orthorhombic Pd₂B(010) on top of SnSe(010) (Cmcm); r²SCAN+rVV10; shortest nearest-neighbour distance across the interface: 2.61 Å; potential step due to the interface dipole: 0.57 eV
cubic SrTl(100) on top of zinc-blende ZnTe(100); r²SCAN+rVV10; shortest nearest-neighbour distance across the interface: 2.81 Å; potential step due to the interface dipole: -1.28 eV
TiSi₂(001) (Cmcm) on top of trigonal CaMg₂As₂(101̄1); r²SCAN+rVV10; shortest nearest-neighbour distance across the interface: 2.64 Å; potential step due to the interface dipole: 1.09 eV
cubic YH₂(110) on top of zircon-type HfSiO₄(101); r²SCAN+rVV10; shortest nearest-neighbour distance across the interface: 1.94 Å; potential step due to the interface dipole: -0.55 eV
cubic C(100) on top of tetragonal MgSiAs₂(001); r²SCAN+rVV10; shortest nearest-neighbour distance across the interface: 1.90 Å
tetragonal TiSb₂(112) on top of tetragonal MgF₂(101); r²SCAN+rVV10; shortest nearest-neighbour distance across the interface: 2.17 Å; potential step due to the interface dipole: 0.62 eV
rhombohedral PdCoO₂(0001) on top of GaSe(0001) (P6₃/mmc); r²SCAN+rVV10; shortest nearest-neighbour distance across the interface: 2.37 Å; potential step due to the interface dipole: 0.02 eV
hexagonal Hf(0001) on top of trigonal SnSe₂(0001); r²SCAN+rVV10; shortest nearest-neighbour distance across the interface: 2.52 Å; potential step due to the interface dipole: -0.94 eV
P42/mnm MoO2(100) on F-43m GaSb(110); r²SCAN+rVV10; shortest nearest-neighbour distance across the interface: 1.89 Å; potential step due to the interface dipole: 0.30 eV
cubic ZrMo₂(110) on top of cubic SnTe(110); r²SCAN+rVV10; shortest nearest-neighbour distance across the interface: 2.72 Å; potential step due to the interface dipole: -0.80 eV
hexagonal La(0001) on top of enargite-type Cu₃PSe₄(010); r²SCAN+rVV10; shortest nearest-neighbour distance across the interface: 2.92 Å; potential step due to the interface dipole: -1.22 eV
trigonal Ta₂C(011̄1) on top of cubic InAs(110); r²SCAN+rVV10; shortest nearest-neighbour distance across the interface: 2.56 Å; potential step due to the interface dipole: 0.10 eV
Pm-3m YMg(100) on P21/c HfO2(10-1); r²SCAN+rVV10; shortest nearest-neighbour distance across the interface: 2.14 Å; potential step due to the interface dipole: 0.05 eV
hexagonal NbSi₂(101̄0) on top of thortveitite-type In₂Si₂O₇(010); r²SCAN+rVV10; shortest nearest-neighbour distance across the interface: 1.83 Å; potential step due to the interface dipole: -0.14 eV
β-MoTe₂(001) on top of rhombohedral AgScO₂(0001); r²SCAN+rVV10; shortest nearest-neighbour distance across the interface: 2.61 Å; potential step due to the interface dipole: 0.59 eV
Pm-3m YAg(110) on P-3m1 CaCd2Sb2(0001); r²SCAN+rVV10; shortest nearest-neighbour distance across the interface: 2.67 Å; potential step due to the interface dipole: -0.49 eV
rutile RuO₂(100) on top of hexagonal MoS₂(0001); r²SCAN+rVV10; shortest nearest-neighbour distance across the interface: 2.87 Å; potential step due to the interface dipole: 0.27 eV
marcasite-type CuSe₂(001) on top of monoclinic Cu₂SnS₃(010); r²SCAN+rVV10; shortest nearest-neighbour distance across the interface: 2.24 Å; potential step due to the interface dipole: 0.23 eV
hexagonal LaGa₂(101̄2) on top of tetragonal BaTiO₃(100); r²SCAN+rVV10; shortest nearest-neighbour distance across the interface: 2.34 Å; potential step due to the interface dipole: -1.65 eV
orthorhombic Y₄C₅(010) on top of tetragonal BaMoO₄(101); r²SCAN+rVV10; shortest nearest-neighbour distance across the interface: 2.30 Å; potential step due to the interface dipole: 1.44 eV
P63/mmc NiAs(10-10) on R-3m TlBiS2(10-14); r²SCAN+rVV10; shortest nearest-neighbour distance across the interface: 2.27 Å; potential step due to the interface dipole: 0.67 eV
trigonal Sc₂C(011̄1) on top of hexagonal AlN(101̄0); r²SCAN+rVV10; shortest nearest-neighbour distance across the interface: 2.09 Å; potential step due to the interface dipole: -0.34 eV
α-Pt₂Si(112) on top of tetragonal Pb₂ZrTiO₆(100) [perovskite (110)]; r²SCAN+rVV10; shortest nearest-neighbour distance across the interface: 1.65 Å
Im-3m Nb(110) on I-42d ZnGeAs2(110); r²SCAN+rVV10; shortest nearest-neighbour distance across the interface: 2.52 Å; potential step due to the interface dipole: 0.09 eV
hexagonal NbSe₂(0001) on top of hexagonal Si₃N₄(101̄0); r²SCAN+rVV10; shortest nearest-neighbour distance across the interface: 2.45 Å; potential step due to the interface dipole: -0.86 eV
tetragonal Zr₃Ge(100) on top of orthorhombic PdS₂(001); r²SCAN+rVV10; shortest nearest-neighbour distance across the interface: 2.42 Å; potential step due to the interface dipole: -1.33 eV
P63/mmc NbSe2(0001) on F-43m InP(110); r²SCAN+rVV10; shortest nearest-neighbour distance across the interface: 2.40 Å; potential step due to the interface dipole: 0.79 eV
hexagonal La(0001) on top of monoclinic Ba₂ZnO₃(001); r²SCAN+rVV10; shortest nearest-neighbour distance across the interface: 2.40 Å; potential step due to the interface dipole: 2.47 eV
tetragonal Pd₄S(100) on top of tetragonal InGaP₂(112) [zincblende (110)]; r²SCAN+rVV10; shortest nearest-neighbour distance across the interface: 2.24 Å; potential step due to the interface dipole: 0.47 eV
cubic MgSe₂(100) on top of cubic Si(111); r²SCAN+rVV10; shortest nearest-neighbour distance across the interface: 2.27 Å
tetragonal MoO₂(101) on top of M'-GdTaO₄(001); r²SCAN+rVV10; shortest nearest-neighbour distance across the interface: 2.10 Å; potential step due to the interface dipole: -0.26 eV
Pm-3m TbMg(100) on Pnma MoO3(100); r²SCAN+rVV10; shortest nearest-neighbour distance across the interface: 1.97 Å; potential step due to the interface dipole: -3.52 eV